Calculated properties

When hexagonal CdZn2O3 (No. 186) is calculated with DFT-r2SCAN, the lowest optical phonon at the zone centre (negative if imaginary) is 27.36 cm⁻¹.
We ran MACE-MPA-0 (machine-learned potential) on GeSi3 (Cm) (+1.5% uniaxial strain along [100]) and found that its energy relative to the unstrained cell is 1.782 meV/atom and its uniaxial stress, positive in tension is 1.811 GPa.
We ran revPBE on monoclinic GeSi2N4 (No. 11) and found that its calculated band gap is 3.77 eV.
When tetragonal Sr2HfRuO6 (No. 123) (+3% biaxial strain in the (110) plane) is calculated with SevenNet-l3i5 (machine-learned potential), the energy relative to the unstrained cell is 25.31 meV/atom and the mean in-plane stress, positive in tension is 9.764 GPa.
We ran HSE06@PBE on trigonal GeSiO4 (No. 164) and found that its calculated smallest direct gap is 5.569 eV.
When cubic BaTiO3 (BTO) (No. 221) (on the lattice of SrTiO3) is calculated with DFT-PBE, the lowest optical phonon at the zone centre (negative if imaginary) is -93.78 cm⁻¹ and the mean electronic relative permittivity is 6.652. Experiment gives unstrained BaTiO3 (P4mm) an electronic permittivity of 5.4.
When Zr2HfNb2N5 (R3m) is calculated with r2SCAN+rVV10 (remark: doubtful: it includes the strain energy of another functional's geometry), the energy of formation is -1.75 eV/atom.
We ran DFT-PBEsol on orthorhombic Ni3Ag3Sn2 (No. 38) and found that its volume is 15.3 Å³/atom.
When orthorhombic Rh2Co4CuAl7 (No. 38) (+1.8% shear strain between [100] and [010]) is calculated with DFT-PBEsol, the mean distance to the nearest neighbour is 2.458 Å, the shortest distance from Rh to its first shell of neighbours is 2.480 Å and the longest distance from Rh to its first shell of neighbours is 2.953 Å.
When tetragonal TiWTe8 (No. 89) (+2.4% biaxial strain in the (001) plane) is calculated with DFT-PBEsol (remark: doubtful), the energy relative to the unstrained cell is 9.640 meV/atom.
When cubic MoSTe (No. 216) is calculated with DFT-PBE, the volume is 22.9 Å³/atom.
When tetragonal Ba2S3 (No. 109) is calculated with DFT-PBE, the bulk modulus is 33 GPa.